First-principles data

* silicon impurity at the CSL Σ3 (111)[1-10] symmetric tilt boundary in face-centred cubic aluminum, on an Al site at a distance of 2.3 Å from the grain boundary plane, 1 solute atom per 0.83 nm² of boundary: r²SCAN (remark: this method missed its lab check) segregation energy from a substitutional site in bulk Al (negative if bound) 0.01 eV